Simulation summary

Compound  System  Theory  Remark  Net s spin on the atom (in its PAW sphere) [electrons]  Net p spin on the atom (in its PAW sphere) [electrons]  Net d spin on the atom (in its PAW sphere) [electrons]
InGaZnO4 (amorphous, low density, 4.75 g/cm³)  In atom (neighbours O at 2.07, 2.16, 2.16, 2.25 and 2.25 Å; nearest metal Ga at 2.97 Å; 2.15 Å from the defect) at an O vacancy (charge +1; the missing O was bonded to 3 In; nearest metals In at 1.8 Å, In at 2.0 Å, In at 2.2 Å, Zn at 3.2 Å and Zn at 3.4 Å)  LAK on r²SCAN geometries  a learned potential made the glass; this form is never the stable one in HSE06  0.003  0.002  0.005